Compound; Space group; Case; Theory; Remark; Result
WMo2; P-3m1; (0001) surface, 10.9 Å film; DFT-LDA; doubtful: it includes the strain energy of another functional's geometry; surface formation energy 3.44 J m-2
zinc-blende ZnSe; -; -; MACE-MPA-0 (machine-learned potential); -; highest Γ-point phonon frequency of the simulation cell 196.8 cm⁻¹
Ni3Te2; P21/m; (010) surface, 3.8 Å film; DFT-LDA; doubtful: it includes the strain energy of another functional's geometry; surface formation energy 1.03 J m-2
Ga5AlN6; No. 146; -; DFT (PBE); -; "calculated maximum bandgap in the neighbourhood of the Fermi energy 2.081 eV; calculated E_LUMO − E_HOMO 2.081 eV"
MgHgZnTe3; No. 156; -; PET-MAD-S 1.6 (machine-learned potential); -; V/N 32.5 Å^3/atom
ZnSnAs2; R3m; neutral As-on-Zn antisite, 28-atom cell; r2SCAN meta-GGA; -; average DOS within approximately ±0.4 eV of the Fermi level 0.190 states/eV per atom
Hf2ZrTiN4Br4; No. 42; -; PBE+D3(BJ); -; B_0 42 GPa
MgCdS2; No. 156; neutral S_i defect, 36-atom cell; HSE06@PBE; -; "calculated maximum bandgap in the neighbourhood of the Fermi energy 2.870 eV; calculated E_LUMO − E_HOMO 2.870 eV"